First-principles data

According to r²SCAN, a Ga atom (bonded to 4 O; 2.86 Å from the defect) at interstitial H (charge -1; as a hydroxyl; nearest metals Ga at 2.5 Å, Zn at 2.5 Å, Ga at 2.9 Å, Zn at 2.9 Å and Zn at 3.2 Å) in low-density a-InGaZnO₄ (ρ = 4.75 g/cm³) (remark: not checked against measurements; a learned potential made the glass; metals trap two of the electrons, and in HSE06 such forms are almost never as stable as charge +1; includes a lasting rearrangement of the glass; without the cell's charged background, about 0.2 eV higher per unit of positive charge; with the core hole its sign may differ) has a Ga 1s binding energy shift in the initial-state approximation, relative to the Ga mean in the pristine film of -0.17 eV and a ΔEB(Ga 1s, initial state) with respect to the same site in the defect-free cell of -0.32 eV. According to harmonic transition-state theory on r2SCAN+rVV10//rev-vdW-DF2, decomposition of adsorbed CH₃N(CH₃)CCH to adsorbed N(CH₃)₂ and adsorbed CHC on Al/Ni-terminated NiAl(110) (remark: the same calculation in rev-vdW-DF2 missed its lab check on barriers) has a log10 of the forward rate constant in s⁻¹ at 200 °C of 5.5, a log10 of the forward rate constant in s⁻¹ at 300 °C of 6.8, a log10 of the forward rate constant in s⁻¹ at 400 °C of 7.7, a log10 of the backward rate constant in site⁻¹ s⁻¹ at 300 °C and unit coverages of 9.0 and a log₁₀ of the surface reaction probability per collision from the gas phase at 300 °C of 0.0. At the rev-vdW-DF2 level, NH₂* → NH* + H* on N/Ti-terminated TiN(100) (remark: not checked against measurements) shows a reaction energy for separately adsorbed reactants and products of 1.20 eV. According to LAK ΔSCF on r2SCAN geometries, an O atom (of a hydroxyl; neighbours Ga at 2.04 Å (which has 5 O), Zn at 2.12 Å (4 O), Zn at 2.16 Å (4 O); H at 0.969 Å; 0.97 Å from the defect) at interstitial H (charge -1; as a hydroxyl; nearest metals Ga at 2.3 Å, Zn at 2.4 Å, Zn at 2.5 Å, Zn at 2.5 Å and In at 3.1 Å) in amorphous In-Ga-Zn oxide (In:Ga:Zn = 1:1:2) (remark: a learned potential made the glass; it may ionize in a larger cell; metals trap two of the electrons, and in HSE06 such forms are almost never as stable as charge +1; without the cell's charged background, about 0.2 eV higher per unit of positive charge) has an O 1s BE shift vs. mean O BE of the defect-free film of 2.00 eV. According to r²SCAN, As_Zn in ZnO has a minimum As–O interatomic distance in charge state +3 of 1.72 Å, an arsenic displacement from the lattice site in the +3 charge state of 0.01 Å, a minimum As–O interatomic distance in charge state +1 of 1.85 Å and an arsenic displacement from the lattice site in the +1 charge state of 0.13 Å. At the harmonic transition-state theory on r2SCAN+rVV10//rev-vdW-DF2 level, the elementary step Al(CH₃)₂Cl* + TiCl₄* → Al(CH₃)₂Cl₂* + TiCl₃* on the Al-terminated (110) surface of γ-TiAl (remark: the same calculation in rev-vdW-DF2 missed its lab check on barriers; the energy of spin polarization is rev-vdW-DF2's; only an estimate, as no saddle converged; the slab's lower magnetic state isn't used) shows a base-10 logarithm of the per-site forward rate constant in s⁻¹ at 200 °C and unit coverages of 1.2, a base-10 logarithm of the per-site forward rate constant in s⁻¹ at 300 °C and unit coverages of 3.3, a base-10 logarithm of the per-site forward rate constant in s⁻¹ at 400 °C and unit coverages of 4.8 and a log10 of the backward rate constant in site⁻¹ s⁻¹ at 300 °C and unit coverages of 7.5. According to r²SCAN, V_O–Hᵢ in monoclinic HfO₂ (space group P2₁/c) (charge -1, at a 4-fold site of O, C1 symmetry, local vibrational mode: the highest of 3) has a harmonic vibrational frequency of 1485 cm^-1 and a harmonic frequency with the defect's H replaced by D of 1059 cm^-1. At the B2GP-PLYP-D3(BJ)//ωB97X-D3(BJ) level, the reaction SeOCl₂(g) → SeCl₂(g) + O(g) (remark: not checked against measurements) shows an energy required to break the bond at T = 0 K of 3.66 eV. At the r2SCAN + T-matrix and Boltzmann transport level, Co_Si in Si (charge +1, no free-carrier scattering, 1e20 defects/cm³) (remark: this method missed its lab check on dopants that give free carriers) shows an average phonon-defect scattering rate at 1 THz due to the mass difference only of 0.034 ns⁻¹, an average phonon-defect scattering rate at 1.5 THz due to the mass difference only of 0.20 ns⁻¹, an average phonon-defect scattering rate at 2 THz due to the mass difference only of 0.78 ns⁻¹, an average phonon-defect scattering rate at 3 THz due to the mass difference only of 11 ns⁻¹, an average phonon-defect scattering rate at 4 THz due to the mass difference only of 51 ns⁻¹ and an average phonon-defect scattering rate at 6 THz due to the mass difference only of 27 ns⁻¹. According to GGA-PBEsol, boron interstitial at an edge dislocation with Burgers vector b = 1/2⟨110⟩ in Al (space group Fm3̄m) (Burgers vector 1/2⟨110⟩, line along ⟨112⟩, glide plane (111), one defect per 9.8 Å of line) has a nearest-neighbor distance of B in the bulk of 2.14 Å and a Löwdin charge of B in the bulk of -0.99 e. At the HSE06 ΔSCF on r2SCAN+rVV10 geometries level, a surface Al atom (bonded to 5 O, and to O of the adsorbate; 2.1 Å below the adsorbate-free surface's top heavy atom) beside intact adsorbed CoCp(CO)2 on amorphous Al₂O₃ with 7.2 OH groups/nm² (coverage 0.90 per nm²) (remark: its lab check passed, but had no case like this; one small patch, and a learned potential made the glass; the surface is metastable, as it has a lower form) shows an Al 2p3/2 chemical shift referenced to the substrate's own Al 2p3/2 line of 0.85 eV. At the r²SCAN level, polar Pca2₁ HfO₂ with cation-site Y and anion-site F fractions of 6.25% and 3.12% respectively (stress-free, one quasi-random Hf30Y2O62F2 cell, single domain, axis 1 the long one and 3 along the polarization as counted from fluorite) (remark: not checked against measurements) shows an elastic tensor component C44 of 93 GPa, an elastic tensor component C55 of 87 GPa and an elastic tensor component C66 of 128 GPa. At the ωB97M-V/SMD//B3LYP-D4 level, the intermediate formed during In–N scission of the InN model cluster In(OH)₂(H₂O)-NH₂ by aqueous HF (3 further explicit waters, etchant at 1 mol/L, a path on which the metal first binds the new group; at this point: with the bond whole and a new group other than water on the metal) shows an In(central)–N(leaving) Wiberg index of 0.33, an IAO atomic charge at the In centre of 1.59 e, an IAO partial charge of the leaving nitrogen atom of -0.81 e and a new-bond In–F Wiberg index of 0.41. According to r²SCAN, Au migration by the vacancy mechanism in Mo2N (space group I41/amd) (on Mo's site, paired with a vacancy of Mo) has a Bader charge of Au in the lowest-energy configuration of -0.49 e, a m_Au, lowest-energy state of 0.0 μ_B, a defect relaxation volume in the ground state of 0.3 Å3, a shortest Au-N distance in the lowest-energy state of 2.61 Å and a shortest Au-Mo distance in the lowest-energy state of 2.65 Å. According to PBE0-D3(BJ)//ωB97X-D3(BJ), the gas-phase oxidative addition Rh(C2H4)(acac) + SiH4 → RhH(C2H4)(SiH3)(acac) (acac: acetylacetonate) (remark: the same calculation in ωB97M-V missed its lab check on transition metals' reaction enthalpies; the bond is only partly broken in the product) has a ΔrH(298 K) of -157.9 kJ mol⁻¹. At the r2SCAN+rVV10 level, one CH4 molecule in carbon-doped oxide (SiCOH) with one CH3 for every three Si (amorphous Si₃₀C₁₀O₅₅H₃₀ model) (at one cell's lowest site, centred 2.55 Å from the nearest atom of the undisturbed glass, closest contact H to H 2.41 Å, at rest) (remark: the glass is a bond-switching model) shows a total Bader charge of the molecule of 0.00 e, a r_max (longest bond in the molecule) of 1.092 Å, a Δr_max of the host atoms of 0.20 Å and a deformation energy of the glass of 0.01 eV. According to rev-vdW-DF2//r2SCAN+rVV10, the reaction H2O(g) → OH* + H* (dissociative adsorption; OH goes to the Si atom and H to the Ge atom) at neighbouring atoms of two dimers in one row (bare Si and bare Ge) on clean Si(001)-2×1 (2.36 nm² cell) (remark: not checked against measurements; the path was followed in a higher electronic state) has a reaction energy relative to the separated reactants of -1.63 eV. According to r²SCAN, H at the coincidence interface of Ir(111) with N-terminated WC-type TaN(0001) (one solute atom per 1.02 nm², matched at 16:13 surface cells, rotated by 13.9°, TaN strained by 2.7% and 2.7%) (remark: this method missed its lab check; an idealized interface, with no sites tried inside the TaN; the fracture surfaces are metastable) has a Rice-Wang change in work of separation per solute atom, solute on the TaN fracture surface (negative if embrittling) of -1.10 eV and a change in interfacial work of separation ΔW_sep per area, solute on the TaN side after fracture of -0.17 J/m2. According to ωB97M-V without VV10//ωB97X-D3(BJ), gaseous Mo(CO) (name: carbonylmolybdenum) (remark: not checked against measurements) has a static electronic polarizability (αxx + αyy + αzz)/3 of 12.6 Å3. According to B2GP-PLYP-D3(BJ)//ωB97X-D3(BJ), the gas-phase dissociative ionization e⁻ + MoCl4(OEt) → MoCl4⁺ + OEt + 2 e⁻ (remark: not checked against measurements; a structure keeps a stray imaginary mode) has a thermochemical threshold at 0 K of 11.17 eV. According to r2SCAN+rVV10, a 6-atom Ir cluster on α-cristobalite SiO2(101) with 4.9 F per nm² (lowest flat-lying form) (remark: the flat form isn't level) has a minimum Ir-Ir interatomic distance in the cluster of 2.35 Å, a shortest adsorbate–F(surface) distance of 3.05 Å, a net Bader charge of the cluster of 0.14 e, a cluster net spin magnetic moment from Hirshfeld analysis of 0.1 μ_B and an adhesion energy relative to the free cluster frozen in its supported geometry (positive = bound) of 0.97 eV. According to rev-vdW-DF2, the Al(acac)(CH₃)/Mo(111) adsorption complex (acac: acetylacetonate) has a length of the longest C-O bond within the adsorbed species of 1.43 Å. According to r2SCAN+rVV10, a free-standing (100) film of 6 cation layers cut from β (C2/m) Ga2O3 (indexed on a 12.2 × 3.0 × 5.8 Å cell, 2×1 cell, with 2 HF taken up on each face per 35 Å² cell) (remark: not checked against measurements) has an effective CN in cation plane 1, numbered from the surface inward and averaged over both faces of 4.6, an effective CN in cation plane 2, numbered from the surface inward and averaged over both faces of 4.9 and an effective CN in cation plane 3, numbered from the surface inward and averaged over both faces of 4.9. At the r2SCAN with HSE06 band edges level, Znᵢ in CuAu-ordered Ga₀.₅Al₀.₅As (space group P4̄m2) (an ordered alloy) (remark: a lower state may be missing; a charge may not be stable) shows a charge-state transition level (2+/1+) referenced to the VBM of 1.01 eV, a charge-state transition level (2+/1+) under the CBM of 0.84 eV, a charge-state transition level (1+/0) referenced to the VBM of 1.21 eV and a charge-state transition level (1+/0) under the CBM of 0.64 eV.